Experiment gives Cu2GeS3 (Cc) a = 5.3 Å (on the paper's own axes). Experiment gives unstrained Cu2GeS3 (Cc) a density of 4.36 g/cm³.
Task: estimate the HSE06 result for monoclinic Cu2GeS3 (space group Cc) (-3% biaxial strain in the (100) plane).
Answer: a 6.549 Å, lattice parameter b 10.99 Å, c 6.242 Å, mass density 4.595 g/cm3, mean NN distance 2.221 Å and shortest center-to-vertex distance in the Ge coordination polyhedron 2.169 Å

Q: What does HSE06 give for Hf2O8TiV (space group Immm, #71)?
A: The maximum local spin moment is 1.001 μB.

Q: What does HSE06 give for NbO4Tl3 (space group I-42m, #121)?
A: The calculated minimum direct band gap is 3.164 eV.

Q: What does PET-OMAD-S (machine-learned potential) give for Ag5Cd4 (space group I4/mmm, #139)?
A: The bulk modulus is 100 GPa.

Task: estimate the PBEsol result for Ga2NP (space group Pmc21, #26).
Answer: Hill shear modulus 68.03 GPa, polycrystalline Young's modulus (Hill) 171.8 GPa, Hill-averaged Poisson ratio 0.263, empirically predicted hardness HV 10.27 GPa, longitudinal acoustic velocity (polycrystalline average) 6.505 km s⁻¹ and polycrystalline transverse sound velocity 3.689 km s⁻¹

Q: What does MACE-MPA-0 (machine-learned potential) give for TaNbPd4 (space group Cmmm)?
A: The formation enthalpy is -0.44 eV atom⁻¹.

Q: What does r2SCAN give for AlGa3Hg2In2 (space group Immm, #71)?
A: The density of states N(E) averaged over approximately EF ± 0.2 eV is 0.316 states/eV per atom.

Q: What does PBEsol give for Cu2NbTi3 (space group P4/mmm, #123)?
A: The lowest q = 0 optical phonon frequency ν_opt (minus sign if imaginary) is 100.1 cm⁻¹.

Q: What does EAM (force field) give for Ni6PtPd (space group Fm-3m)?
A: The longitudinal acoustic velocity (polycrystalline average) is 4.966 km s⁻¹, the polycrystalline transverse sound velocity is 2.433 km s⁻¹ and the Debye temperature from elastic constants is 358.6 K.

Task: estimate the LDA result for Ag2BiIn5Ni2 (space group P3m1, #156) (at a pressure of 1 GPa).
Answer: density of states N(E) averaged over approximately EF ± 0.2 eV 0.457 states/eV per atom

Q: What does LAK give for GaLuO3 (space group Imma, #74) (fixed LaGaO3 cell)?
A: The calculated Eg is 3.57 eV.

Task: estimate the PBEsol result for AsCl6Li2Rb (space group R-3, #148).
Answer: formation enthalpy -1.46 eV atom⁻¹